Computed values

Crystal; Symmetry; System; Functional; PBEsol+U+V max. site moment [μB]
CuCrO4; Cmcm; element: Cu; PBEsol+U+V (U and V by linear response); 0.75